{"formula": "trigonal ZnMg3Si2O8", "sg": "P-3m1", "xc": "rigid-ion Morse (force field)", "Hill shear modulus [GPa]": 46.97, "VRH Young's modulus [GPa]": 123.8, "elastic constant C11 [GPa]": 142.6, "elastic constant C12 [GPa]": 88.11, "elastic constant C13 [GPa]": 67.30, "elastic constant C33 [GPa]": 332.2}